| compound | case | functional | remark | result |
|---|---|---|---|---|
| the reaction cyclo[SiSiSi]* → SiSiSi* on Ru(0001) | - | optB88-vdW//rev-vdW-DF2 | not checked against measurements; an adsorbate's atoms are at most weakly bonded to each other | energy change of the surface reaction, each species adsorbed on its own 0.16 eV |
| the reaction SiO* → O* + Si* on Mo(321) | - | rev-vdW-DF2 | not checked against measurements | energy change of the surface reaction, each species adsorbed on its own -0.45 eV |
| clean (110) facet of W | reaction [C4H7O]* + Hf(NEtMe)4 → NEtMe* + [C4H7O]Hf(NEtMe)3* (Hf(NEtMe)4 = tetrakis(ethylmethylamido)hafnium) at a full inhibitor layer of butanal (bound by butanal → C4H7O* + ½ H2; 4.0 per nm²), less one molecule per cell,, supercell area of 1.48 nm² | optB88-vdW//r2SCAN+rVV10 | not checked against measurements | adsorbed-product state energy with respect to the isolated reactants -0.19 eV |
| dissociation of adsorbed Rh(cyclo[C(CH2)CHCHCHCH]) into Rh* and cyclo[C(CH2)CHCHCHCH]* on Rh(211) | - | optB88-vdW//rev-vdW-DF2 | this method puts whole depositions too far uphill | energy change of the surface reaction, each species adsorbed on its own 0.12 eV |
| α-cristobalite SiO2(101) with 4.9 single Si-OH groups per nm² | reaction O-Hf(C5H5)(NMe2)2* → O-HfH(C5H5)(NMe2)* + MeN=CH2 (β-hydride elimination; following O-H* + HfCp(NMe2)3 → O-Hf(C5H5)(NMe2)2* + HNMe2; the grafted Hf is bonded to one O of the surface), surface supercell of 1.63 nm² | HSE06-D3(BJ)//r2SCAN+rVV10 | not checked against measurements | net reaction energy to the desorbed, separated products 2.37 eV; reaction energy to separated products at the most favourable site found 2.33 eV; reaction energy with products still adsorbed 1.65 eV; desorption energy E_des (gaseous product) 0.73 eV |
| dissociation of adsorbed SiHOC(CH3)(CHC(CH3)(O)) into acac* and SiH* on Cu(111) | acac: acetylacetonate | rev-vdW-DF2 | not checked against measurements | energy change of the surface reaction, each species adsorbed on its own 0.58 eV |